We ran r2SCAN on an O atom (bonded to 3 In and 1 Zn at 2.03 to 2.28 Å) in amorphous In-Ga-Zn oxide (In:Ga:Zn = 10:1:1) (defect-free, quenched sample 6) (remark: such values missed their lab check; a learned potential made the glass) and found that its C_Q (e²qQ/h) of ¹⁷O is -2.78 MHz and its EFG tensor asymmetry is 0.55.
When an O atom (bonded to 1 In and 2 Ga at 1.86 to 2.24 Å) in a-In–Ga–Zn–O with cation ratio In:Ga:Zn = 1:3:2 (undefected host, quenched structure no. 8) is calculated with HSE06 on r2SCAN geometries (remark: such values missed their lab check; a learned potential made the glass), the C_Q (e²qQ/h) of ¹⁷O is 3.89 MHz.
We ran LAK on r2SCAN geometries on an O atom (of a hydroxyl; neighbours Ga at 1.94 Å (which has 5 O), In at 2.32 Å (6 O), In at 2.59 Å (5 O); H at 0.970 Å; 0.97 Å from the defect) at interstitial H (charge -1; as a hydroxyl; nearest metals Ga at 2.3 Å, Ga at 2.6 Å, In at 2.6 Å, In at 2.9 Å and Ga at 3.1 Å) in amorphous oxide of In and Ga in the atomic ratio 1:1 (remark: such values missed their lab check; a learned potential made the glass; metals trap two of the electrons, and in HSE06 such forms are almost never as stable as charge +1; includes a lasting rearrangement of the glass) and found that its C_Q (e²qQ/h) of ¹⁷O is -6.52 MHz and its EFG tensor asymmetry is 0.21.
We ran r2SCAN on an O atom (bonded to 3 In; to 4 In without the defect; 2.91 Å from the defect) at interstitial H (charge -1; as H on metal; nearest metals In at 1.9 Å, In at 2.0 Å, In at 2.7 Å, In at 2.9 Å and In at 3.5 Å) in a-In–Ga–Zn–O with cation ratio In:Ga:Zn = 4:1:1 (remark: such values missed their lab check; a learned potential made the glass; usually not the lowest form at this charge) and found that its C_Q (e²qQ/h) of ¹⁷O is 4.40 MHz and its EFG tensor asymmetry is 0.11.